formula  space group  system  theory  remark  result
bixbyite In2O3  -  Al_In–Zr_In center, charge +1, on the In site with 6 O at 2.18 Å and the In site with 6 O at 2.13 to 2.23 Å, atom: O with 1 Al at 2.03 Å, 1 Zr at 2.08 Å and 2 In at 2.30 to 2.32 Å, 2.0 Å from the defect  r2SCAN  -  O Bader charge q (ground state) -1.40 e; Bader charge difference Δq of O (defective minus pristine crystal) -0.11 e
amorphous In-Ga-Zn-O (In:Ga:Zn = 3:2:1)  -  O atom (bonded to 2 In and 1 Ga; to 2 In and 2 Ga without the defect; 3.67 Å from the defect) at interstitial H (charge +1; as a hydroxyl; nearest metals Ga at 2.3 Å, Zn at 2.5 Å, Ga at 2.7 Å, In at 2.7 Å and Ga at 3.0 Å)  r2SCAN  such values missed their lab check; a learned potential made the glass  oxygen-17 quadrupolar coupling C_Q 4.32 MHz; EFG tensor asymmetry 0.54
4H-SiC  #186  Ga_Si–S_C center, minimum-energy configuration at every charge state  r2SCAN  not checked against measurements  relaxation volume of the defect with charge +1, electron chemical potential at the VBM 13.3 Å3; Ω_rel for q = +1 with EF at the conduction-band minimum 13.6 Å3; ∂E^f/∂ε_biax, (001) plane, tensile ε > 0, q = +1, EF = VBM -373 meV/%; strain derivative of the defect formation energy for uniaxial stress along [100] (tensile strain positive), charge state +1, EF at the VBM, minimum over defect orientations -163 meV/%; max. dE_f/dε over orientations (uniaxial stress ∥ [100], tensile ε > 0, q = +1, EF = E_VBM) -142 meV/%
AlH(CH3)2* → Al(CH3)2* + H* step on Al-terminated RuAl(100) at an acetylacetonate (acac) precoverage of 2.5 nm⁻²  -  1.61 nm² cell, acac: acetylacetonate  RPBE//rev-vdW-DF2  this method puts whole depositions too far uphill  energy of reaction with all species adsorbed separately 0.48 eV
bare tetragonal SrTiO3(001), TiO2-ended  -  ordered monolayer of C6H6O (R-OH → RO* + H*, R = phenyl, H* on a surface anion)  rev-vdW-DF2  not checked against measurements; a small difference, which magnifies errors  ΔE_rxn per additional molecule for a coverage change from 2.20 to 3.30 nm⁻² (exothermic if negative) -1.4 eV; ΔE_rxn per additional molecule for a coverage change from 3.30 to 4.95 nm⁻² (exothermic if negative) -1.4 eV
TaB2  #191  one C atom captured by the B monovacancy, 3 B in the C coordination shell, counting B vacancy formation relative to pure B, C supplied by CH4 with loss of H2  r2SCAN  not checked against measurements; the real crystal is probably full of vacancies, unlike this ideal one  solution energy E_sol excluding zero-point energy 4.15 eV; E_sol (with ZPE) 3.57 eV
substrate-free (001) film of beta-Ga2O3 (C2/m) made up of 6 cationic layers  -  indexed on a 12.2 × 3.0 × 5.8 Å cell, 2×1 supercell, 1 O per face each replaced by 2 Cl, per 37 Å² cell  PBEsol on r2SCAN+rVV10 geometries  not checked against measurements  surface energy σ (mean of both faces, relative to the crystal and free HCl and H2O at 0 K) 0.51 J m⁻²; energy relative to the bulk β (C2/m) phase and free HCl and H2O at 0 K 98.0 meV per cation; E(products) − E(reactants) per O replaced by 2 Cl when the clean slab reacts with HCl and liberates H2O -2.120 eV
a-GaZnO (Ga:Zn = 1:2)  -  O atom (neighbours Ga at 1.85 Å (which has 4 O), Ga at 1.91 Å (3 O), Zn at 1.94 Å (4 O); 3.21 Å from the defect) at an O vacancy (charge 0; the missing O was bonded to 3 Ga; nearest metals Ga at 1.4 Å, Ga at 1.7 Å, Ga at 2.4 Å, Zn at 3.4 Å and Zn at 3.7 Å)  HSE06 ΔSCF on r2SCAN geometries  not checked against measurements; a learned potential made the glass; includes a lasting rearrangement of the glass  ΔEB(O 1s) with respect to the pristine-film O average 0.04 eV
the aqueous cleavage of the Hf-O bond of Hf(OSiH3)2(OH)-OSiH3 (a cluster model of a silicate of Hf) by HF  -  3 further explicit waters, etchant at 1 mol/L, a path on which the metal first binds the new group  PBE0-D3(BJ)/SMD//B3LYP-D4  this method missed its lab check; includes the metal's uptake of water; the metal may hold too few waters; forms with a further bridge, which can be much lower, were left out  relative free energy of the product complex (PC) at 25 °C, with the sum of the isolated reactants set to zero -53.9 kJ/mol
amorphous InGaZnO4 of low density (5.53 g/cm³)  -  metal with a share of the trapped electrons at an O vacancy (charge 0)  r2SCAN  such values missed their lab check; a learned potential made the glass; some sites may ionize in a larger cell; some sites include a lasting rearrangement of the glass  gallium-71 quadrupolar coupling magnitude C_Q averaged across 23 sites where the atom is gallium 16.5 MHz; min abs(C_Q) of ⁷¹Ga for 23 sites with Ga as that atom 3.6 MHz; max abs(C_Q) of ⁷¹Ga for 23 sites with Ga as that atom 26.9 MHz; 1σ variability of the ⁷¹Ga QCC magnitude (C_Q) among 23 Ga sites 5.9 MHz
Co2Si  #62  random vacancies on the Si sublattice, 36% Si-site defects, equivalent to 12.0 in every 100 lattice sites, spins initialized ferromagnetically  PBEsol  the lattice partly rebuilt itself on relaxing; a cell changed shape, which a film might not allow; not fully relaxed  shortest Si–Si distance 2.44 Å; smallest separation between any silicon atom and its nearest cobalt neighbour 2.15 Å; shortest Co–Co distance 2.21 Å
clean Cu2O(111) surface  -  C atom (bonded to 3 H and Si; one of 2 alike) of intact adsorbed SiMe2(NMe2)2, coverage 0.81 × 10¹⁴ cm⁻²  HSE06 ΔSCF on r2SCAN+rVV10 geometries  not checked against measurements; another termination may be more stable; the surface is metastable, as it has a lower form  C 1s XPS chemical shift vs. C bonded to 3 H and one Si in gas-phase BDMADMS 0.16 eV
a Ga vacancy near the interface of Si3N4 on the polar faces of Al0.25Ga0.75N  -  0.7 Å into the Al0.25Ga0.75N from interface 1, the metal face, (0001), of Al0.25Ga0.75N against Si3N4, at a site bonded to 4 N  HISS  one site in one model; includes a wider rearrangement of the stack; the same calculation in HSE06 missed its lab check  effective Hubbard correlation energy U of the defect at charge +1 1.42 eV; effective Hubbard correlation energy U of the defect at charge 0 -0.48 eV
the aqueous cleavage of the Ge-Cl bond of Ge(OH)3-Cl by H3PO4  -  3 further explicit waters, etchant at 1 mol/L, associative path  ωB97M-V/C-PCM//B3LYP-D4  this method missed its lab check; the change with temperature is unreliable  common logarithm of the transition-state theory (TST) rate per bond per second in 1 molar etchant at 80 °C 6.2
protolytic elimination of H2 from SiHCl3 + CH3CH2OH to form SiCl3OCH2CH3 in the gas phase  -  -  transition-state theory with Eckart tunneling on PBE0-D3(BJ)//ωB97X-D3(BJ)  the same calculation in ωB97M-V missed its lab check on rates  log10 of the bimolecular rate constant in cm³/(molecule·s) at 100 °C (high-pressure limit) -28.9; log10 of the bimolecular rate constant in cm³/(molecule·s) at 200 °C (high-pressure limit) -26.1; log10 of the bimolecular rate constant in cm³/(molecule·s) at 300 °C (high-pressure limit) -24.2; log10 of the bimolecular rate constant in cm³/(molecule·s) at 400 °C (high-pressure limit) -22.8
Nb2N  P-31m  C trapped at a vacancy of N, the lowest of the inequivalent N sites, C next to 6 Nb  r2SCAN  -  C Bader charge -1.87 e; C Bader volume 10.8 Å3